InGaZnO4 in the amorphous phase, O atom (bonded to 3 Ga; 3.28 Å from the defect) at interstitial H (charge -1; as a hydroxyl; nearest metals In at 2.6 Å, Zn at 2.6 Å, Ga at 2.7 Å, Ga at 2.8 Å and In at 3.0 Å)
functional: LAK on r2SCAN geometries
remark: such values missed their lab check; a learned potential made the glass; metals trap two of the electrons, and in HSE06 such forms are almost never as stable as charge +1; includes a lasting rearrangement of the glass
C_Q(¹⁷O): 3.98 MHz

gas-phase reaction GeH4 + HCl → GeH3Cl + H2
functional: ωB97X-D3(BJ)
298 K reaction entropy at 1 bar: -9.7 J/(mol K)
reaction zero-point energy change ΔE_ZPE: -4.9 kJ mol⁻¹

alpha-Al2O3 (R-3c), Sc on Al's site, charge 0, atom: Al with 6 O at 1.86 to 1.97 Å, 3.7 Å from the defect
functional: r2SCAN ΔSCF
remark: such values missed their lab check, which had only other elements
Al 2p binding energy shift with respect to the pristine bulk: 0.04 eV
Al 2p BE shift due to initial-state effects, relative to the perfect lattice: 0.05 eV
final-state relaxation contribution to the Al 2p BE shift from the perfect-lattice value: -0.01 eV

orthorhombic Nb2B3 (Cmcm)
functional: r2SCAN + Boltzmann transport
remark: this method missed its lab check
a-axis phonon-limited resistivity at 295 K: 11.8 μΩ-cm
phonon-limited electrical resistivity along b at 295 K: 16.3 μΩ-cm
ρc(295 K), phonon-limited: 8.79 μΩ-cm
orientationally averaged phonon-limited resistivity at 295 K: 11.6 μΩ-cm

Mo (110), bare, reaction BuCN → C5H8N* + H* (by C-H scission; BuCN = pentanenitrile), 1.12 nm² cell
functional: optB88-vdW//r2SCAN+rVV10
remark: not checked against measurements
reaction energy from the separated reactants to the adsorbed products, with the surface annealed: -3.30 eV

monoclinic HfO2, substitutional Ru on the Hf site, charge +1, spin 3/2, about C1 symmetry, nucleus: O with 1 Ru at 2.06 Å and 3 Hf at 2.18 to 2.31 Å, 2.06 Å from the atom with the most spin
functional: HSE06 hybrid DFT
¹⁷O isotropic hyperfine coupling constant: -4.53 MHz
b(¹⁷O) in A∥ = a + 2b: 2.74 MHz
oxygen-17 quadrupole coupling constant (QCC): -3.50 MHz
EFG asymmetry (Vxx − Vyy)/Vzz: 0.14
net unpaired spin inside the atomic Voronoi polyhedron: 0.079 electrons
site-projected net spin of s character (PAW sphere): 0.002 electrons

amorphous 1:1:2 indium-gallium-zinc oxide, Zn atom (bonded to 4 O; 2.31 Å from the defect) at an O vacancy holding two H (charge +2; as one H on metal and a hydroxyl; the missing O was bonded to 3 In and 1 Zn; nearest metals Zn at 1.9 Å, In at 2.0 Å, In at 2.3 Å, In at 2.9 Å and Zn at 3.7 Å)
functional: LAK on r2SCAN geometries
remark: such values missed their lab check; a learned potential made the glass
⁶⁷Zn C_Q: -16.6 MHz

hexagonal La3TiSb5 (P63/mcm), r2SCAN structure
functional: r2SCAN + spin-orbit coupling
remark: without dispersion, so weakly bound layers or chains may lie too far apart
average Fermi velocity: 6.35 ×10⁵ m/s